Crystal  Symmetry  Case  Theory  Remark  Result  measured
TiVGe4  F222, No. 22  under uniaxial strain of +1% in the [010] direction  LDA  -  near-Fermi-level density of states (DOS, window half-width ≈ 0.2 eV) 0.469 states/eV per atom  -
PtSn  Pm-3m  on the lattice of CoSn  WC  -  near-Fermi-level density of states (DOS, window half-width ≈ 0.2 eV) 0.275 states/eV per atom; mean Fermi speed 10.78 10⁵ m/s  -
θ-TaN  P-6m2  -  PBEsol  -  near-Fermi-level density of states (DOS, window half-width ≈ 0.2 eV) 0.036 states/eV per atom; G_VRH 255.9 GPa; VRH-averaged elastic modulus E 622.2 GPa; stiffness matrix element C11 673.2 GPa; stiffness matrix element C12 219.1 GPa; stiffness matrix element C13 162.1 GPa  TaN (hexagonal): Young's modulus = 590 GPa
MnP-type PtSi  -  (001) biaxial strain, ε = +2%  r²SCAN  -  near-Fermi-level density of states (DOS, window half-width ≈ 0.2 eV) 0.226 states/eV per atom  -
B2 TaRu  -  -  PBE  -  near-Fermi-level density of states (DOS, window half-width ≈ 0.2 eV) 1.553 states/eV per atom  -
VRuSi  F-43m, No. 216  -  r²SCAN  -  near-Fermi-level density of states (DOS, window half-width ≈ 0.2 eV) 1.425 states/eV per atom; mean Fermi speed 2.405 10⁵ m/s  -
NbCrP8  C2, No. 5  lattice parameters set to VCrP8 values  AM05  -  near-Fermi-level density of states (DOS, window half-width ≈ 0.2 eV) 0.253 states/eV per atom  -
NaSrSn2O6  Cmmm, No. 65  -  PBE  -  near-Fermi-level density of states (DOS, window half-width ≈ 0.2 eV) 0.604 states/eV per atom  -
KZn2  Fd-3m, No. 227  -  PBE  doubtful  near-Fermi-level density of states (DOS, window half-width ≈ 0.2 eV) 0.539 states/eV per atom  -
HfTiNbN3  P3m1, No. 156  -2.4% biaxial strain in (0001), no Poisson relaxation  PBEsol  -  near-Fermi-level density of states (DOS, window half-width ≈ 0.2 eV) 0.379 states/eV per atom; strain energy 26.70 meV/atom; mean biaxial stress (tension positive) -17.93 GPa  -
Fe2PtPd  I4/mmm, No. 139  -  PBE  -  near-Fermi-level density of states (DOS, window half-width ≈ 0.2 eV) 0.673 states/eV per atom; mean Fermi speed 4.185 10⁵ m/s; spin polarisation near the Fermi level -49.65 %; maximum spin magnetic moment on a single atom 2.953 Bohr magnetons; direction-averaged ωp 6.027 eV; free-carrier plasma energy in the ab plane 6.163 eV  -
NbNi3  Pmmn  -2% biaxial strain in the (001) plane  PBE  -  near-Fermi-level density of states (DOS, window half-width ≈ 0.2 eV) 0.638 states/eV per atom; strain energy 11.71 meV/atom; mean biaxial stress (tension positive) -7.411 GPa  -
CuCdInO3  P3m1, No. 156  under 5 GPa pressure  r²SCAN  -  near-Fermi-level density of states (DOS, window half-width ≈ 0.2 eV) 0.353 states/eV per atom  -
Ag3Sn4  Amm2  on the lattice of Ag3In4  r²SCAN  -  near-Fermi-level density of states (DOS, window half-width ≈ 0.2 eV) 0.408 states/eV per atom  -
AgAsSe2  R-3m, No. 166  under 1 GPa pressure  PBE  -  near-Fermi-level density of states (DOS, window half-width ≈ 0.2 eV) 0.108 states/eV per atom  -
Fe3PtB4  Pm  -  BLYP  doubtful: the average over energy may be far from the value at the Fermi level itself, and can even change the other way  near-Fermi-level density of states (DOS, window half-width ≈ 0.2 eV) 0.594 states/eV per atom  -
W3Ag  P2/m  -2% uniaxial strain along [010]  r²SCAN  -  near-Fermi-level density of states (DOS, window half-width ≈ 0.2 eV) 0.582 states/eV per atom  -
PtNi3  Pmmm, No. 47  -  LDA  -  near-Fermi-level density of states (DOS, window half-width ≈ 0.2 eV) 1.678 states/eV per atom; spin polarisation near the Fermi level -62.56 %; maximum spin magnetic moment on a single atom 0.669 Bohr magnetons  -
AgCu2Sn  Pm, No. 6  -  AM05  -  near-Fermi-level density of states (DOS, window half-width ≈ 0.2 eV) 0.253 states/eV per atom  -
TaNbTe4  P-6m2, No. 187  (0001) biaxial strain, ε = +1%  LDA  -  near-Fermi-level density of states (DOS, window half-width ≈ 0.2 eV) 0.988 states/eV per atom  -
Hf3N2  R3m, No. 160  -  PBE  -  near-Fermi-level density of states (DOS, window half-width ≈ 0.2 eV) 0.591 states/eV per atom  -
Ti2NbTa2C5  R3m  -1.5% uniaxial strain along [0001]  r²SCAN  -  near-Fermi-level density of states (DOS, window half-width ≈ 0.2 eV) 0.308 states/eV per atom; strain energy 3.817 meV/atom; uniaxial stress (+ tensile, − compressive) -7.354 GPa  -
PdPt3SiGe3  Pm, No. 6  lattice parameters set to PdNi3SiGe3 values  PBE  -  near-Fermi-level density of states (DOS, window half-width ≈ 0.2 eV) 0.205 states/eV per atom  -
HfTa2O6  P-3m1, No. 164  lattice parameters set to HfZr2O6 values  PBEsol  -  near-Fermi-level density of states (DOS, window half-width ≈ 0.2 eV) 0.417 states/eV per atom  -
ZrRuSi  P-62m, No. 189  (0001) biaxial strain, ε = -3%  WC  -  near-Fermi-level density of states (DOS, window half-width ≈ 0.2 eV) 0.473 states/eV per atom  -
Ba2MnNiO6  P4/mmm, No. 123  -  PBE  -  near-Fermi-level density of states (DOS, window half-width ≈ 0.2 eV) 0.943 states/eV per atom; spin polarisation near the Fermi level 1.03 %; maximum spin magnetic moment on a single atom 2.378 Bohr magnetons  -
SrCaRu2O6  P4/mmm, No. 123  -  SCAN  doubtful  near-Fermi-level density of states (DOS, window half-width ≈ 0.2 eV) 0.224 states/eV per atom; spin polarisation near the Fermi level -83.13 %  -
Sr2HfMnO6  P4/mmm, No. 123  input space group Pmmm, No. 47  PBEsol  doubtful  near-Fermi-level density of states (DOS, window half-width ≈ 0.2 eV) 0.143 states/eV per atom; spin polarisation near the Fermi level 94.78 %  -
B2NSb  P-3m1  -  LDA  -  near-Fermi-level density of states (DOS, window half-width ≈ 0.2 eV) 0.244 states/eV per atom  -
Ti3Ag  Pm-3n, No. 223  -  LDA (VWN)  doubtful: the average over energy may be far from the value at the Fermi level itself, and can even change the other way  near-Fermi-level density of states (DOS, window half-width ≈ 0.2 eV) 1.267 states/eV per atom  -
CaBSnN  P4/nmm, No. 129  -  LAK  -  near-Fermi-level density of states (DOS, window half-width ≈ 0.2 eV) 0.196 states/eV per atom  -
CSi9  I-4m2, No. 119  -  PBEsol  doubtful  near-Fermi-level density of states (DOS, window half-width ≈ 0.2 eV) 0.050 states/eV per atom  -